Simulation summary

SrCa₂WN₄ (Pmn2₁, orthorhombic), neutral W monovacancy (V_W), pure-element reservoirs, 32-atom supercell by MACE-MPA-0 (machine-learned potential) -> ΔE_f 7.64 eV
Sc₄IrAg₃ (R3̄m, rhombohedral), neutral Sc monovacancy (V_Sc) (next to 5 Ag, 3 Ir and 6 Sc), pure-element reservoirs, 32-atom supercell by PBEsol (remark: doubtful) -> ΔE_f 2.34 eV
MgNi2Al (Fm-3m), neutral C interstitial, 32-atom cell, from the pure elements by LDA (remark: doubtful: it includes the strain energy of another functional's geometry) -> ΔE_f 1.97 eV
MgZnSiO4 (Pmc21), neutral Zn-on-Mg antisite, 28-atom cell, from the pure elements by HSE06 (remark: doubtful: it includes the strain energy of another functional's geometry) -> ΔE_f 2.84 eV
InAl3AsSb3 (Amm2), neutral Al-on-In antisite, 32-atom cell, from the pure elements by LDA (remark: doubtful: it includes the strain energy of another functional's geometry) -> ΔE_f -0.12 eV
Sr₆ZnBi₂ (P31m, trigonal), neutral Sr monovacancy (V_Sr) (4-fold site), pure-element reservoirs, 27-atom supercell by r2SCAN -> ΔE_f 0.49 eV
Sn₃Ge₂ (Cm, monoclinic), neutral Sn monovacancy (V_Sn) (site 2 of 6), supercell of 30 atoms, under germanium-rich conditions by r2SCAN+SOC (remark: doubtful: it includes the strain energy of another functional's geometry) -> ΔE_f 2.17 eV
CaYSe₂F (P4/nmm, tetragonal), neutral antisite Y on the Ca sublattice (Y_Ca), pure-element reservoirs, 30-atom supercell by r2SCAN+D3(BJ)-ATM -> ΔE_f -1.17 eV